amorphous ternary oxide containing indium and zinc in a mole ratio of 2 to 1, Zn atom (bonded to 4 O; 1.99 Å from the defect) at an O vacancy (charge +2; the missing O was bonded to 1 In and 3 Zn; nearest metals Zn at 2.0 Å, Zn at 2.0 Å, Zn at 2.3 Å, In at 2.7 Å and In at 3.3 Å); r2SCAN (remark: such values missed their lab check; a learned potential made the glass); C_Q (e²qQ/h) of ⁶⁷Zn: -21.5 MHz; EFG asymmetry parameter η: 0.84
isolated system of one neutral selenium atom and one neutral palladium atom, lowest-energy state found, separate α and β spatial orbitals; scalar-relativistic ωB97M-V (remark: the basis may hold a barely bound electron too tightly; unlike r2SCAN's); Nα − Nβ at R = 0.35 Å: 2
α-quartz SiO2(0001) with 9.7 OH per nm², all in geminal Si(OH)2 pairs, etch step (*O)2Si(OH)2 + HF(g) → (*O)2SiF(OH) + H2O(g) (HF replacing OH, with a neighbouring group of the surface as the proton's relay), 1.44 nm² surface cell; transition-state theory on RPBE//r2SCAN+rVV10 (remark: r2SCAN+rVV10 missed its lab check on barriers; a lower path may exist); log10(rate/s⁻¹) per free site, from the gas at 1 Torr and 25 °C: -17.4; log10(rate/s⁻¹) per free site, from the gas at 1 Torr and 250 °C: -9.1; log10(rate/s⁻¹) per free site, from the gas at 1 Torr and 600 °C: -4.7; log10 of the rate constant (s⁻¹) from the adsorbed state at 25 °C: -11.4; log10 of the rate constant (s⁻¹) from the adsorbed state at 250 °C: -1.4
gaseous Hnacnac, name: N,N'-dimethyl-2,4-pentanediimine (enamine); PBE0-D3(BJ)//ωB97X-D3(BJ); vertical IE: 6.95 eV; first adiabatic ionization energy: 6.77 eV
aqueous equilibrium [NbO(OH)4(H2O)]⁻ ⇌ [NbO2(OH)3]²⁻ + H2O + H⁺; r2SCAN-D4/SMD//B3LYP-D4 with no outer waters and a literature proton hydration energy (remark: the same calculation in ωB97M-V/SMD missed its lab check; the method's mean absolute error on like measurements is 4.0 log units); dissociation constant (pKa, 25 °C): 16.1
am-InGaZnO4 with a surface OH concentration of 6.9 per nm², Cl atom (bonded to Si; Cl-Si 2.14 Å; one of 2 alike) of intact adsorbed SiHCl3, 0.86 nm⁻² coverage; PBEsol ΔSCF on r2SCAN+rVV10 geometries (remark: not checked against measurements; one small patch, and a learned potential made the glass; the surface is metastable, as it has a lower form; at best metastable, as a reacted form is lower; a bond of the surface opens); ΔBE(Cl 2p3/2) vs. Cl bonded to Si in SiHCl3(g): -2.71 eV
Si(100)-(2×1), with one OH and one H on each dimer, and every OH on the same side of the row, etch step (*Si)2(*SiH)Si(OH) + H2O(g) + H2O(g) → (*Si)2Si(OH)2 + *SiH2 + H2O(g) (H2O breaking the Si-Si dimer bond, with a second H2O as the proton's relay), 1.18 nm² cell; transition-state theory on RPBE//r2SCAN+rVV10 (remark: r2SCAN+rVV10 missed its lab check on barriers; a higher saddle may lie on the way); log10 of the rate constant (s⁻¹) from the adsorbed state at 25 °C: -20.9; log10 of the rate constant (s⁻¹) from the adsorbed state at 250 °C: -6.8; log10 of the rate constant (s⁻¹) from the adsorbed state at 600 °C: 0.6
As substituting for Si at the Σ5 (310)[001] symmetric tilt grain boundary in fluorite CoSi2, most compressed Si substitutional site, solute coverage 1/0.89 nm⁻²; r2SCAN (remark: not checked against measurements); segregation energy relative to a substitutional site in bulk CoSi2 (negative = favorable segregation): 0.10 eV
iPrOH adsorbed on W(110), with half a layer of O in threefold hollows (2×1), coverage 0.88 × 10¹⁴ cm⁻², molecular state; vdW-DF2 (remark: not checked against measurements); adsorption energy, negative when adsorption is favourable: -0.82 eV
otherwise H-covered Ge(001)-2×1, reaction H2O(g) → OH* + H* (dissociative adsorption) at the two atoms of one dimer (bare Ge and bare Ge), 2.56 nm² cell; HSE06-D3(BJ)//r2SCAN+rVV10 with a ωB97M-V cluster correction (remark: not checked against measurements); adsorption energy before reaction (negative if bound): -0.63 eV; reaction energy ΔE, separated reactants → product: -1.42 eV
scandium-doped Hf0.5Zr0.5O2 in the polar Pca2_1 phase, Sc on 6.25% of cation sites with compensating V_O on 1.56% of O sites, (111) thin film, in-plane biaxial strain +2%, one Hf15Zr15Sc2O63 quasirandom supercell, homogeneous ferroelectric switching along the polar/spacer layer-exchange path; PBEsol (remark: the same calculation in r2SCAN+rVV10 missed its lab check; real films switch at far lower fields); Ec,int from the path's maximum slope, forward direction: 7.8 MV/cm; theoretical intrinsic coercivity from the steepest slope of the polarization-reversal path, backward: 7.8 MV/cm
a free-standing (001) film of 6 cation layers cut from antipolar orthorhombic (Pbca) HfO2, indexed on a 10.0 × 5.2 × 5.0 Å cell, with 2 HF taken up on each face per 52 Å² cell; r2SCAN+rVV10 (remark: not checked against measurements; sensitive to the arrangement of H); absolute vacuum-level difference between the two surfaces: 0.00 eV; ionisation energy change ΔIE from the bare film (bulk band-edge reference, two-face average): 0.48 eV
atomic nitrogen overlayer on the iridium (211) surface, surface cell area 1.09 nm²; optB88-vdW//rev-vdW-DF2; integral formation energy per adsorbate at 0.9 nm⁻², referred to gaseous N2: -0.60 eV; integral formation energy per adsorbate at 3.7 nm⁻², referred to gaseous N2: -0.35 eV; integral formation energy per adsorbate at 5.5 nm⁻², referred to gaseous N2: -0.16 eV; integral formation energy per adsorbate at 7.3 nm⁻², referred to gaseous N2: 0.01 eV; integral formation energy per adsorbate at 9.1 nm⁻², referred to gaseous N2: 0.14 eV
a single Co adatom on one layer of pseudomorphic Nb on Mo(110); transition-state theory on RPBE with r2SCAN+rVV10's prefactor (remark: not checked against measurements; functionals disagree on its spin; the added element's arrangement is assumed); rate constant k_hop(25 °C) per path, easiest direction: 63000 s⁻¹; rate constant k_hop(100 °C) per path, easiest direction: 2e+06 s⁻¹; rate constant k_hop(250 °C) per path, easiest direction: 1e+08 s⁻¹; rate constant k_hop(400 °C) per path, easiest direction: 9.1e+08 s⁻¹
SiBrCl3 adsorbed on Si-terminated C54-TiSi2(111); rev-vdW-DF2; change in zero-point vibrational energy (ZPVE) upon adsorption: 0.02 eV; total net Bader charge summed over the adsorbate atoms: -0.05 e; ΔΦ upon adsorption (1 adsorbate per 1.36 nm²): -0.05 eV; highest harmonic vibrational frequency of the adsorbate: 586 cm⁻¹
zinc-blende AlP in F-43m, As on Al's site, neutral, 1e20 defects/cm³; r2SCAN + T-matrix and Boltzmann transport (remark: this method missed its lab check); lattice thermal conductivity at 300 K with a boundary scattering length of 20 nm: 10.1 W/mK; lattice thermal conductivity at 300 K with a boundary scattering length of 100 nm: 18.0 W/mK; lattice thermal conductivity at 300 K with a boundary scattering length of 1000 nm: 26.1 W/mK
β-ZrF4(100) slab, reaction Zr* + 4 F* + 3 Sn(acac)2(g) → Zr vacancy + ZrF(acac)3(g) + 3 SnF(acac)(g) at a top Zr atom (originally bonded to 6 F), 1.54 nm² surface cell; HSE06-D3(BJ)//r2SCAN+rVV10 (remark: r2SCAN+rVV10 missed its lab check on which materials etch); overall energy of reaction per atom etched: 2.27 eV
H-terminated Si0.5Ge0.5(100)-(2×1) (one H per dimer atom), reaction Ge-H* + Si2H6 → Ge-SiH2(SiH3)* + H2, 1.22 nm² supercell; HSE06-D3(BJ)//r2SCAN+rVV10 (remark: not checked against measurements; one random arrangement of the alloy); final-state energy with products adsorbed, relative to reactants at infinite separation: -0.67 eV; energy of the separated products relative to the separated reactants: -0.63 eV; desorption energy of the gaseous by-product: 0.04 eV
SiH3SiH2 adsorbed on Si-terminated hexagonal MoSi2(10-11); rev-vdW-DF2 (remark: a bond is so stretched that an adsorbate may be little more than its pieces; some starts fell apart, so it may be short-lived); nearest-neighbor distance from adsorbate Si to surface Si: 2.39 angstrom; closest Si(ads)–Mo(surf) contact: 2.56 angstrom; closest H(ads)–Si(surf) contact: 1.74 angstrom; closest H(ads)–Mo(surf) contact: 1.94 angstrom; longest Si-H bond length in the adsorbate: 1.65 angstrom; d(Si–Si) in the adsorbate: 2.40 angstrom
CHCCH* → CHC* + CH* on N/Ti-terminated TiN(100); harmonic transition-state theory on optB88-vdW//rev-vdW-DF2 (remark: the same calculation in rev-vdW-DF2 missed its lab check on barriers); 200 °C forward rate constant, log10(k/s⁻¹): -9.4; 300 °C forward rate constant, log10(k/s⁻¹): -5.5; 400 °C forward rate constant, log10(k/s⁻¹): -2.7; common logarithm of the rate constant of the back reaction in s⁻¹ per site, at 300 °C and unit coverages: 4.9
gaseous Ga(NMe2), name: (dimethylamido)gallium; ωB97M-V//ωB97X-D3(BJ) (remark: not checked against measurements); first adiabatic ionization energy: 7.37 eV
appearance of H⁺ from gaseous MoH(CO)4 under electron impact (co-products: Mo(CO)4 + 2 e⁻); PBE0-D3(BJ)//ωB97X-D3(BJ) (remark: not checked against measurements); 0 K thermochemical threshold energy: 15.28 eV
4H-SiC, defect pair of Al on the Si site and an interstitial H atom, 4H polytype, charge -1, spin 1/2, on the quasi-cubic site of Si, about Cs symmetry, nucleus: C with 3 Si at 1.85 to 1.87 Å, 1 Al at 1.99 Å and 1 H at 2.06 Å, 2.06 Å from the atom with the most spin, mean of 2 alike; PBEsol on HSE06 geometries (remark: this charge is never the stable one); A_iso(¹³C): 31.3 MHz; ¹³C anisotropic hyperfine parameter b (A∥ = a + 2b): 5.22 MHz; spin-up minus spin-down electron count in the atom's Voronoi cell: 0.053 electrons
TaC in Fm-3m, interstitial O atom, at 1 bar O2, assuming no compound formation; r2SCAN+rVV10 on rescaled r2SCAN geometries (remark: not checked against measurements); log₁₀ solubility of O (O/host atomic ratio) at 100 °C: -30.9; log₁₀ solubility of O (O/host atomic ratio) at 400 °C: -19.1; log₁₀ solubility of O (O/host atomic ratio) at 800 °C: -13.6
wurtzite AlN in P63mc, interstitial Cl, charge +1, no free-carrier scattering, 1e20 defects/cm³; HSE06 (partly with r2SCAN force constants) + T-matrix and Boltzmann transport (remark: the same calculation in r2SCAN missed its lab check on dopants that give free carriers; the defect's scattering is probably a little low); average inverse phonon lifetime due to defects at 2 THz: 1.6 ns⁻¹; average inverse phonon lifetime due to defects at 3 THz: 14 ns⁻¹; average inverse phonon lifetime due to defects at 4 THz: 160 ns⁻¹; average inverse phonon lifetime due to defects at 6 THz: 140 ns⁻¹; average inverse phonon lifetime due to defects at 8 THz: 140 ns⁻¹; average inverse phonon lifetime due to defects at 12 THz: 150 ns⁻¹
CH3CH* + O* -> CH3C* + OH* on Ni (111); r2SCAN+rVV10//rev-vdW-DF2 (remark: the same calculation in rev-vdW-DF2 missed its lab check); ΔE‡ from the separately adsorbed reactants: 1.12 eV
amorphous In-Ga-Zn oxide (In:Ga:Zn = 3:2:1), Ga atom (with a share of the trapped electrons; neighbours O at 1.88, 1.92 and 1.94 Å; nearest metal In at 2.62 Å; 2.08 Å from the defect) at an O vacancy holding one H (charge -1; as H on metal; the missing O was bonded to 2 In, 1 Ga and 1 Zn; nearest metals Ga at 2.1 Å, In at 2.1 Å, Zn at 2.4 Å, In at 2.5 Å and In at 3.6 Å); HSE06 ΔSCF on r2SCAN geometries (remark: not checked against measurements; a learned potential made the glass; metals trap two of the electrons, and in HSE06 such forms are almost never as stable as charge +1; includes a lasting rearrangement of the glass; without the cell's charged background, about 0.2 eV higher per unit of positive charge); Ga 2p XPS binding energy shift vs. the mean over Ga atoms in the defect-free film: 0.06 eV
a free-standing (100) film of 6 cation layers cut from body-centred tetragonal (P42/mnm) ZnO, indexed on a 5.5 × 5.5 × 3.3 Å cell, bare; r2SCAN+rVV10 (remark: not checked against measurements); average bond distance in metal layer 1 counting inward from the surface (mean of top and bottom): 1.918 angstrom; average bond distance in metal layer 2 counting inward from the surface (mean of top and bottom): 1.961 angstrom; average bond distance in metal layer 3 counting inward from the surface (mean of top and bottom): 1.965 angstrom
polar orthorhombic (Pca21) Hf0.5Zr0.5O2 with Y on 6.25% of the cation sites and compensating vacancies on 1.56% of the O sites, (111) film at +3% biaxial strain, one quasi-random Hf15Zr15Y2O63 cell, uniform polarization reversal with oxygen crossing the cation planes, through Pbcm; r2SCAN+rVV10 (remark: not checked against measurements); activation barrier for ferroelectric switching: 169.7 meV per formula unit; end-point energy difference of the switching path (final minus initial) at fixed dopant arrangement: -5.1 meV per formula unit; ½ΔP on switching, c-axis component: 74.0 μC/cm²; out-of-plane Ps: 41.6 μC/cm²
pristine RuAl (110) facet, surface Al atom (bonded to 6 Ru and 3 Al, and to F and C of the adsorbate; 0.1 Å above the adsorbate-free surface's top heavy atom) beside reacted CF (split into C (on Al and Ru) and F (on Al and Ru)), 1.00 nm⁻² coverage; r2SCAN+rVV10 (remark: other products may be lower); smallest bonded Al–Ru distance: 2.54 angstrom; longest Al–Ru bond length: 2.70 angstrom; shortest Al-Al bond distance: 2.96 angstrom; longest Al–Al bond length: 2.97 angstrom; distance from surface Al to the bonded F atom of the adsorbate: 1.76 angstrom; distance from surface Al to the bonded C atom of the adsorbate: 2.36 angstrom
Li adatom on free-standing single-layer hexagonal BN with a four-atom vacancy (one N plus its three nearest neighbours) whose 6 rim atoms are singly H-terminated; HSE06+rVV10 on r2SCAN+rVV10 geometries (remark: the same calculation in r2SCAN+rVV10 missed its lab check); binding strength at the deepest site, measured from the isolated atom (positive if bound): 0.29 eV; energy at the penetration transition state, referenced to the free atom: 0.28 eV; most favorable site energy, adatom on the perfect sheet as reference: -0.15 eV; saddle-point energy for permeation through the sheet, relative to an adatom on the pristine sheet: 0.41 eV
Al-doped rutile TiO2 with 2 Al replacing Ti and 1 O vacancy per 16 formula units, lowest arrangement found, (110) film at -1% biaxial strain, space group Fmm2, the ideal rutile cell's axes a ≤ b; LDA (remark: not checked against measurements; the rutile cell can't hold a distortion that may lower it; functionals disagree on how polar it is; for one orientation of the dopants; the cell is polar, so this may be a frozen ferroelectric's response; undoped rutile TiO2 comes out much too soft; includes local shifts around the defects); formal-charge ionic polarization: 6.3 μC/cm²